Compound  Symmetry  System  Method  Remark  Result
monoclinic zirconium dioxide  No. 14  Cl-Nb pair (ClO–NbZr), charge +1, spin 1/2, on the O site with 3 Zr at a mean 2.09 Å, about C1 symmetry, nucleus: O with 1 Nb at 2.12 Å and 3 Zr at 2.18 to 2.43 Å, 2.12 Å from the atom with the most spin  r2SCAN on HSE06 geometries  in a test radical the isotropic part was over 25% off the all-electron value  a_iso(¹⁷O) -1.38 MHz; axial component of the ¹⁷O hyperfine tensor, (A∥ − A_iso)/2 -2.77 MHz
2H-WS2 (P63/mmc) with Zr on 4.17% of the W sites (7.7×10²⁰ cm⁻³)  -  bulk layered crystal, periodic array of neutral dopants, at the undoped r2SCAN+rVV10 lattice, no spin-orbit coupling  TASK on r2SCAN+rVV10 geometries  not checked against measurements; its carriers just fill a band of the ordered array, and might be free in a random alloy  dopant-induced shift of the lowest CBM sublevel -0.041 eV; spectral weight of the lowest sublevel of the split CBM 19 %; doping-induced shift of the second-lowest level of the split conduction band edge 0.028 eV; spectral weight of the second-lowest CBM-derived level 35 %; energy shift upon doping of the third-lowest level of the split conduction band minimum 0.086 eV; third-lowest split CB-edge level spectral weight 39 %
a Si vacancy near the interface of HfO2 on Si(001)  -  0.3 Å into the Si from interface 2, the lower (001) face of Si against HfO2, at a site bonded to 2 O + 2 Si  HSE06  one site in one model; one charge is only metastable; includes a wider rearrangement of the stack; not converged with the cell's size; this method missed its lab check; includes rebonding  ε_vert(-3→-2) − EV(Si) 0.94 eV; reorganization energy in the final charge state, q = -3 → -2 1.18 eV; mass-weighted displacement ΔQ between charge states -2 and -3 22.8 amu^½ Å
H3PO4-facilitated water attack on cluster-modeled SiGe (Si(OH)3-GeH3) with Si-Ge bond rupture in an aqueous medium  -  explicit solvation by 3 further H2O, 1 mol dm⁻³ etchant, by an associative mechanism  ωB97M-V/C-PCM//B3LYP-D4  this method missed its lab check; ωB97M-V's barriers for Ge and SiGe are far above those from measured etch rates  Gibbs free energy of activation ΔG‡ at 25 °C for the greatest climb from the reactants or any previously reached minimum 86.7 kJ/mol; log₁₀(k_TST/s⁻¹) per bond (25 °C, [etchant] = 1 M) -2.4
CH2CH* + O* -> CH2C* + OH* on Rh (100)  -  -  r2SCAN+rVV10//rev-vdW-DF2  not checked against measurements  reaction energy for separately adsorbed reactants and products -0.40 eV
Pca21 HfO2 with N replacing 1.56% of the anions and H replacing 1.56% of the anions  -  no applied stress, Hf32O62NH model cell, single-domain crystal, axis convention: 1 the longest axis, 3 parallel to P on the fluorite-referenced branch  r2SCAN+rVV10  not checked against measurements  stiffness matrix element C11 414 GPa; stiffness matrix element C22 416 GPa; stiffness matrix element C33 411 GPa; stiffness matrix element C23 136 GPa; stiffness matrix element C13 122 GPa; stiffness matrix element C12 158 GPa
rock salt ZnO with Co on 16.7% of the cation sites  -  stress-free, one quasi-random Zn40Co8O48 cell  HSE06 on r2SCAN+rVV10 geometries  not checked against measurements  ΔEv relative to wurtzite (anion alignment) -0.04 eV; lowest unoccupied level relative to that of the wurtzite phase, aligned at the anions 0.35 eV
orthorhombic antipolar ZrO2 (space group No. 61, Pbca) containing scandium on 12.5% of its cation sites and charge-balancing oxygen vacancies on 3.12% of its O sites  -  polar-phase (111) in-plane lattice, ε∥ = +2%, this phase in its lowest-energy epitaxial orientation, single quasirandom Zr28Sc4O62 supercell  r2SCAN+rVV10  not checked against measurements  shortest axis of the pseudocubic unit cell 5.084 Å; length of the middle pseudocubic axis 5.141 Å; longest edge of the pseudocubic cell 5.264 Å
α-cristobalite SiO2(101) with 4.9 single silanols per nm²  -  reaction O-H* + BCl3 → O-BCl2* + HCl (first ligand exchange), 1.63 nm² cell  transition-state theory on rev-vdW-DF2//r2SCAN+rVV10  r2SCAN+rVV10 missed its lab check on barriers; a lower path may exist; other bonds change too  log10 k (s⁻¹) for barrier crossing from the adsorbed state, 300 °C 9.3; log10 k (s⁻¹) for barrier crossing from the adsorbed state, 400 °C 9.7
the reaction HF* → F* + H* on Si-terminated NbSi2(10-12) precovered with 16.3 F per nm²  -  1.53 nm² cell  optB88-vdW//rev-vdW-DF2  the same calculation in rev-vdW-DF2 missed its lab check on clean surfaces' barriers; the layer has a lower arrangement that the search missed; the barrier may be too high, as the path starts above the reactants' lowest state; the surface itself rearranges; the layer rearranges into a higher form than its reference, and a lower one may exist; may include a further rebuilding of the surface  saddle-point energy with respect to the gaseous reactant 1.01 eV; transition-state destabilisation relative to the clean surface, both energies referenced to the gas (positive = less stable) 1.09 eV
gas-phase reaction CpRh(C4H6) + PH3 → Rh(CH2CHCHCH2)(PH2) + C5H6  -  -  transition-state theory with Eckart tunneling on ωB97M-V//ωB97X-D3(BJ)  this method missed its lab check on rates  high-pressure-limit log₁₀(reaction efficiency per collision) at 100 °C -23.8; high-pressure-limit log₁₀(reaction efficiency per collision) at 200 °C -19.7; high-pressure-limit log₁₀(reaction efficiency per collision) at 300 °C -17.0; high-pressure-limit log₁₀(reaction efficiency per collision) at 400 °C -15.1
NiCl2(10-14)  -  ligand transfer Cl* + SiI(CH3)3 → I* + SiCl(CH3)3, which hands I to a top Ni atom (originally bonded to 5 Cl), 1.44 nm² cell  r2SCAN+rVV10  this method missed its lab check on barriers  Ea from the adsorbed state 1.07 eV; apparent activation barrier relative to the separated reactants 0.30 eV; backward barrier from the adsorbed product state 0.48 eV
ZnTe  F-43m  Ir on Zn's site  DD-RSH-CAM  -  full width at half maximum of the emission band at 300 K for hole capture at charge -1 0.33 eV
clean NiAl(110) surface  -  ordered monolayer of the phosphonic acid C6H7O3P (R-PO(OH)2 → RPO3H* + ½ H2, R = phenyl), 2-molecule cell, 4.33 molecules/nm²  rev-vdW-DF2  this kind of calculation missed its lab check; such changes were mostly too negative  work function change upon coating -2.00 eV
amorphous indium gallium zinc oxide with an atomic ratio of In:Ga:Zn = 4:1:1  -  O atom (neighbours Zn at 1.95 Å (which has 4 O), Zn at 1.99 Å (4 O), In at 2.07 Å (5 O), In at 2.20 Å (6 O)), melt-quench model no. 6, without defects, 1 eV smearing, energy calibration from the experimental ZnO peak position  r2SCAN with a full core hole  such values missed their lab check; a learned potential made the glass  O K-edge onset energy (σ = 0.25 Mb) 532.21 eV; O K-edge XAS centroid (528–548 eV) 538.46 eV; O K-edge XANES peak energy (peak 1 of 2) 535.1 eV; O K-edge absorption peak energy (2nd of 2 peaks) 539.6 eV
NiSi (nickel monosilicide)  No. 62  random distribution of W on the Ni sublattice, c = 12.0/100 per lattice site, or 24% relative to Ni sites only  PBEsol  a cell changed shape, which a film might not allow  DOS at EF 0.39 states/(eV atom)
the aqueous cleavage of the Si-C bond of Si(OH)2-CH2 in the ring Si(OH)2CH2(SiH2CH2) (a cluster model of SiC or SiCO) by F⁻  -  3 further explicit waters, etchant at 1 mol/L, associative path  B3LYP-D4/C-PCM  this method missed its lab check  free energy difference at 25 °C between the two points that fix the ωB97M-V barrier (upper minus lower) 93.9 kJ/mol
InAl3P4  No. 215  substitutional Sn impurity at the Al site (SnAl), alloy with an ordered atomic arrangement  DD-RSH-CAM  this method missed its lab check on levels  full width at half maximum of the emission band at 300 K for hole capture at charge 0 0.26 eV
HfZrO4 (HZO)  No. 7  Ti-H pair (Ti_Hf–H_i), polar orthorhombic phase, Hf and Zr in alternate (001) planes, charge +1, atom: O with 1 H at 0.97 Å, 1 Ti at 2.12 Å, 1 Hf at 2.29 Å and 1 Zr at 2.39 Å, 1.0 Å from the defect  PBEsol ΔSCF on r2SCAN geometries  such values missed their lab check  O 1s core-level shift relative to the same site in the perfect crystal 2.04 eV; O 1s binding energy minus its site-averaged value in the defect-free lattice 1.81 eV
layered hexagonal AlN co-doped with 8.33 cat% Be and 8.33 cat% Sn, held flat  -  zero pressure, one Al40Be4Sn4N48 SQS  r2SCAN  not checked against measurements  energy referenced to the wurtzite polymorph 262.1 meV per formula unit
CH3CH2C* → CH3CHC* + H* on the Si/Ti-terminated C54-TiSi2(131) surface (lattice parameters a < b < c)  -  -  rev-vdW-DF2  not checked against measurements  reaction energy for separately adsorbed reactants and products 0.19 eV
ferroelectric orthorhombic hafnia  -  N-Sc pair (NO–ScHf), +1 charge state, spin-1/2, at the O site with 3 Hf neighbors at an average distance of 2.10 Å, near-C1 symmetry  r2SCAN on HSE06 geometries  the electron may be partly the host's own  total spin population on the Hf atoms 0.01 electrons; total spin population on the N atoms 0.76 electrons; total spin population on the O atoms 0.23 electrons; total spin population on the Sc atoms 0.00 electrons
interstitial O near the interface of amorphous HfO2 on amorphous In2O3  -  0.0 Å into the amorphous HfO2 from interface 1, bonded to 1 Hf + 2 O at charge +2, bonded to 2 Hf + 1 In at charge -2  HISS  one site in one model; not converged with the cell's size; the same calculation in HSE06 missed its lab check  spacing of the (q/q−1) and (q+1/q) charge transition levels, U_eff = ε(q/q−1) − ε(q+1/q), at q = +1 0.10 eV; spacing of the (q/q−1) and (q+1/q) charge transition levels, U_eff = ε(q/q−1) − ε(q+1/q), at q = 0 1.49 eV; spacing of the (q/q−1) and (q+1/q) charge transition levels, U_eff = ε(q/q−1) − ε(q+1/q), at q = -1 -1.11 eV
AlN (aluminum nitride)  -  S-vacancy pair (SN–VN), charge -1, spin 1/2, about C1 symmetry, nucleus: N with 4 Al at 1.84 to 1.93 Å, 4.37 Å from the atom with the most spin  PBEsol on HSE06 geometries  -  isotropic hyperfine parameter A_iso of ¹⁴N 16.2 MHz; ¹⁴N anisotropic hyperfine constant b (A∥ = a + 2b) 1.44 MHz; e²Qq/h (¹⁴N) -0.41 MHz; integrated spin magnetization in the atom's Voronoi volume 0.036 electrons